Calculated properties

Formula; Space group; System; Theory; Remark; Result
gas-phase dissociative electron attachment e⁻ + MgH(NMe2) → MgH⁻ + NMe2; -; -; B2GP-PLYP-D3(BJ)//ωB97X-D3(BJ); not checked against measurements; thermochemical onset at 0 K 2.22 eV
sinoite (Si2N2O); -; Fe_Si center, charge +1, spin 3/2, about C1 symmetry, nucleus: Si with 1 O at 1.61 Å and 3 N at 1.71 to 1.75 Å, 3.04 Å from the atom with the most spin; DD-PBE0 on HSE06 geometries; the ground state is unsure; spin-up minus spin-down electron count in the atom's Voronoi cell 0.013 electrons
ZnO (P63mc) with La on 2.78% of the Zn sites (1.2×10²¹ cm⁻³); -; periodic array of neutral dopants, at the undoped r2SCAN lattice, no spin-orbit coupling; HSE06 on r²SCAN geometries; not checked against measurements; "Fermi level position above the conduction band edge of the undoped host in the rigid-band approximation (RBA) at the same electron count 1.175 eV; rigid-band density of states at the Fermi level of the undoped host at the same electron concentration 1.9e+21 per eV per cm³"
amorphous In-Ga-Zn oxide (In:Ga:Zn = 3:1:1); -; "O atom (bonded to 2 In, 1 Ga and 1 Zn; 2.74 Å from the defect) at an O vacancy (charge 0; the missing O was bonded to 1 In and 2 Ga; nearest metals Ga at 1.6 Å, In at 1.7 Å, Ga at 2.4 Å, Zn at 2.6 Å and In at 3.4 Å)"; r²SCAN; "such values missed their lab check; a learned potential made the glass"; "oxygen-17 quadrupolar coupling C_Q -2.07 MHz; asymmetry parameter of the nuclear quadrupole interaction 0.86"
H/Si(111) at a coverage of one H on every top-layer Si atom; -; "etch step (*Si)Si(OH)3 + H2O(g) → *SiH + Si(OH)4(g) (H2O breaking the last Si-Si back bond; once the site has reacted with 2 H2O), 1.15 nm² cell"; r²SCAN+rVV10; may include the relief of strain in an etched pit; ZPE(separated products) − ZPE(separated reactants) 0.00 eV
gaseous C4F10; -; name: decafluorobutane; ωB97M-V//ωB97X-D3(BJ); -; "C 2p character of the excess-electron orbital in the highly stretched anion 50 %; F 2p character of the excess-electron orbital in the highly stretched anion 39 %; share of the extra electron's orbital in the much stretched anion that lies outside the free atoms' occupied shells 5 %; root-mean-square radius of the extra electron's orbital in the much stretched anion 1.6 Å"
diamond-cubic Ge; Fd-3m; Re on Ge's site, with the pure elements as reservoirs; rev-vdW-DF2 with HSE06 band edges; "an unsure finite-size correction; not checked against measurements"; "defect formation energy with E_F halfway between the VBM and CBM 2.77 eV; preferred defect charge q with the electron chemical potential at mid-gap -1 e"
LaErO3 perovskite; -; stress-free, space group Pnma, pseudocubic axes a ≤ b ≤ c, single domain at 0 K and fixed strain; r²SCAN+rVV10 with PBEsol's Born charges and ε∞; -; "lowest principal value of the static dielectric constant κ 27.5; intermediate principal value of the static permittivity tensor 31.2; largest eigenvalue of the static dielectric tensor 42.5"